Simulation summary

According to PBEsol on HSE06 geometries, a Zn atom occupying an Al lattice site next to a Mg atom occupying an Al lattice site (Zn_{Al}–Mg_{Al}) in 2H-AlN (charge -1, spin 1/2, about Cs symmetry, nucleus: Al with 4 N at 1.86 to 1.90 Å, 1.86 Å from the atom with the most spin, mean of 2 alike) (remark: the isotropic part lacks core polarization) has a ²⁷Al isotropic hyperfine coupling constant of -17.1 MHz and an axial part b of the aluminum-27 hyperfine interaction (A∥ = A_iso + 2b) of 0.50 MHz.

At the PBEsol on HSE06 geometries level, a Zn atom occupying an Al lattice site next to a Hf atom occupying an Al lattice site (Zn_{Al}–Hf_{Al}) in corundum (Al2O3) (charge -1, spin 1/2, about C1 symmetry, nucleus: Al with 6 O at 1.81 to 2.00 Å, 3.27 Å from the atom with the most spin) (remark: the isotropic part lacks core polarization) shows a ²⁷Al isotropic hyperfine coupling constant of 3.31 MHz and an axial part b of the aluminum-27 hyperfine interaction (A∥ = A_iso + 2b) of 0.58 MHz.